Computed values

## InGaZnO4 (amorphous, low density, 4.75 g/cm³), O atom (bonded to 2 In and 1 Ga at 1.88 to 2.11 Å), defect-free, melt-quenched sample 7
r²SCAN results
remark: such values missed their lab check; a learned potential made the glass
¹⁷O quadrupole coupling constant (C_Q): 5.33 MHz
electric field gradient asymmetry parameter: 0.30

## a-InGaZnO (In:Ga:Zn = 3:1:2), O atom (bonded to 1 Ga and 3 Zn; 2.97 Å from the defect) at an O vacancy (charge 0; the missing O was bonded to 1 In, 1 Ga and 2 Zn; nearest metals In at 1.4 Å, Zn at 1.8 Å, Zn at 2.6 Å, Ga at 3.0 Å and Ga at 3.6 Å)
LAK on r2SCAN geometries results
remark: such values missed their lab check; a learned potential made the glass
¹⁷O quadrupole coupling constant (C_Q): -4.11 MHz

## amorphous In-Ga-Zn oxide (In:Ga:Zn = 2:1:1), O atom (bonded to 2 Ga and 1 Zn at 1.83 to 1.93 Å), defect-free, quenched sample 6
r²SCAN results
remark: such values missed their lab check; a learned potential made the glass
¹⁷O quadrupole coupling constant (C_Q): 6.52 MHz
electric field gradient asymmetry parameter: 0.26

## a-InGaZnO (In:Ga:Zn = 2:3:1), O atom (bonded to 2 In, 1 Ga and 1 Zn; 3.63 Å from the defect) at interstitial H (charge -1; as a hydroxyl; nearest metals Ga at 2.5 Å, Ga at 2.6 Å, Ga at 2.6 Å, In at 2.9 Å and In at 2.9 Å)
LAK on r2SCAN geometries results
remark: such values missed their lab check; a learned potential made the glass; it may ionize in a larger cell; metals trap two of the electrons, and in HSE06 such forms are almost never as stable as charge +1
¹⁷O quadrupole coupling constant (C_Q): -3.67 MHz

## a-InGaZnO (In:Ga:Zn = 10:1:1), O atom (bonded to 4 In; 3.53 Å from the defect) at an O vacancy holding two H (charge +2; as one H on metal and a hydroxyl; the missing O was bonded to 2 In, 1 Ga and 1 Zn; nearest metals In at 2.1 Å, Zn at 2.2 Å, In at 2.2 Å, Ga at 2.4 Å and Ga at 3.7 Å)
LAK on r2SCAN geometries results
remark: such values missed their lab check; a learned potential made the glass
¹⁷O quadrupole coupling constant (C_Q): 2.54 MHz

## amorphous In-Ga-Zn oxide (In:Ga:Zn = 2:2:1), O atom (bonded to 3 In; to 2 In and 1 Zn without the defect; 3.79 Å from the defect) at interstitial H (charge -1; as a hydroxyl; nearest metals Ga at 2.4 Å, Zn at 2.4 Å, Ga at 2.6 Å, In at 2.8 Å and Zn at 2.9 Å)
HSE06 on r2SCAN geometries results
remark: such values missed their lab check; a learned potential made the glass; it may ionize in a larger cell; metals trap two of the electrons, and in HSE06 such forms are almost never as stable as charge +1
¹⁷O quadrupole coupling constant (C_Q): 5.18 MHz

## a-InGaZnO (In:Ga:Zn = 1:2:1), O atom (bonded to 1 In, 1 Ga and 1 Zn; 2.76 Å from the defect) at an O vacancy (charge 0; the missing O was bonded to 3 In; nearest metals In at 1.8 Å, In at 2.0 Å, In at 2.6 Å, Ga at 3.4 Å and Ga at 4.0 Å)
r²SCAN results
remark: such values missed their lab check; a learned potential made the glass; includes a lasting rearrangement of the glass
¹⁷O quadrupole coupling constant (C_Q): 6.12 MHz
electric field gradient asymmetry parameter: 0.29

## amorphous In-Ga-Zn oxide (In:Ga:Zn = 1:1:2), O atom (bonded to 2 In, 1 Ga and 1 Zn at 1.95 to 2.26 Å), defect-free, quenched sample 6
HSE06 on r2SCAN geometries results
remark: such values missed their lab check; a learned potential made the glass
¹⁷O quadrupole coupling constant (C_Q): -2.76 MHz

## amorphous In-Ga-Zn oxide (In:Ga:Zn = 4:1:1), O atom (bonded to 3 In and 1 Zn; 3.97 Å from the defect) at an O vacancy holding two H (charge +2; as one H on metal and a hydroxyl; the missing O was bonded to 2 In, 1 Ga and 1 Zn; nearest metals In at 1.6 Å, Ga at 2.4 Å, In at 2.5 Å, Zn at 2.8 Å and In at 3.7 Å)
LAK on r2SCAN geometries results
remark: such values missed their lab check; a learned potential made the glass; the sign means little, as η is near 1
¹⁷O quadrupole coupling constant (C_Q): 2.93 MHz

## a-InGaZnO (In:Ga:Zn = 1:3:2), O atom (neighbours Zn at 1.90 Å (which has 3 O), Ga at 2.02 Å (5 O), Ga at 2.13 Å (5 O), In at 2.19 Å (6 O); 3.63 Å from the defect) at interstitial H (charge -1; as H on metal; nearest metals Ga at 1.6 Å, Ga at 2.4 Å, Zn at 2.4 Å, Ga at 2.8 Å and Zn at 2.9 Å)
HSE06 on r2SCAN geometries results
remark: such values missed their lab check; a learned potential made the glass; usually not the lowest form at this charge; includes a lasting rearrangement of the glass; the sign means little, as η is near 1
¹⁷O quadrupole coupling constant (C_Q): -1.78 MHz
electric field gradient asymmetry parameter: 0.81

## amorphous In-Ga-Zn oxide (In:Ga:Zn = 5:1:6), O atom (bonded to 1 In, 1 Ga and 1 Zn at 1.84 to 2.14 Å), defect-free, quenched sample 4
LAK on r2SCAN geometries results
remark: such values missed their lab check; a learned potential made the glass
¹⁷O quadrupole coupling constant (C_Q): -4.65 MHz

## amorphous oxide of In and Zn in the atomic ratio 1:1, O atom (bonded to 3 In and 1 Zn at 2.02 to 2.20 Å), defect-free, melt-quenched sample 4
LAK on r2SCAN geometries results
remark: such values missed their lab check; a learned potential made the glass
¹⁷O quadrupole coupling constant (C_Q): -1.22 MHz